Within PBE, Cs2 F6 Ni1 Pd1 (No. 225) is found to have a total magnetic moment per atom of 0.0 Bohr magnetons per atom.
Co1 Ni1 P4 (No. 14) was studied in r2SCAN, where its total magnetic moment per atom equals 0.0 Bohr magnetons per atom.